{"formula": "FeTiV4O12", "sg": "C2", "xc": "HSE06 hybrid DFT", "calculated smallest direct gap [eV]": 1.65}